Formula; Symmetry; Case; Functional; Result
YNiP (yttrium nickel phosphide); P-6m2; -; DFT-r2SCAN; "nearest-neighbour Ni–P distance 2.23 Å; nearest-neighbour Y–Ni distance 2.97 Å"
La3Ga3Al8 intermetallic; Immm; -; DFT-r2SCAN; "unscreened Drude plasma frequency ħω_p 4.05 eV; smallest principal value of unscreened ħω_p 3.62 eV; first (lowest) plasmon energy 13.57 eV; localised surface plasmon Q factor (−ε1/ε2) for 633 nm light 0.25; total solar absorptance of an opaque surface 33 %; daylight transmittance of a 10 nm film 16 %"
La2PtSe (lanthanum platinum selenide); P63/mmc; -; r2SCAN+rVV10; "unscreened Drude plasma frequency ħω_p 1.53 eV; smallest principal value of unscreened ħω_p 0.77 eV; first (lowest) plasmon energy 9.88 eV; total solar absorptance of an opaque surface 59 %; daylight transmittance of a 10 nm film 63 %; bandwidth of hyperbolic dispersion 0.00 eV"
Ag3CuCl8; C2/m; -; r2SCAN+rVV10; "me*[010] 1.8 m0; electron effective mass along [001] 4.1 m0"
Mo2Ir3Zn intermetallic; P4/mmm; -; DFT-r2SCAN; bulk modulus K 284 GPa
RbIrCdIn2; P4/mmm; -; DFT-r2SCAN; calculated band-gap energy (incl. SOC) 0.00 eV
CrTiSe4 (chromium titanium selenide); P2/m; -; r2SCAN+rVV10; "volume dependence of the magnetic moment, ∂ln m/∂ln V 0.33; bulk modulus under hydrostatic loading 37.4 GPa"
La2NiPdC; P4/mmm; -; DFT-r2SCAN; "nearest-neighbour Ni–C distance 1.81 Å; nearest-neighbour La–C distance 2.66 Å; nearest-neighbour La–Pd distance 3.22 Å"
Ca5Cu2Sn5 intermetallic; Immm; 119Sn Mössbauer spectrum; DFT-r2SCAN; site-averaged isomer shift δIS (CaSnO3 or SnO2 reference) 1.99 mm/s
Y2Au3Zn4Ga; P-4m2; -; DFT-r2SCAN; "reflectance at 450 nm 42 %; reflectance at 550 nm 56 %; reflectance at 633 nm 70 %; reflectance at 650 nm 71 %"
ilmenite-type cobalt titanate; -; -; r2SCAN+U; spacing between the uppermost valence band and the next one of like spin 0.00 eV
AgInAl4Te8 (silver indium aluminum telluride); C2; -; DFT-HSE06; "calculated smallest direct gap 1.23 eV; calculated band-gap energy (incl. SOC) 1.05 eV; calculated lowest direct energy gap with spin–orbit effects 1.05 eV"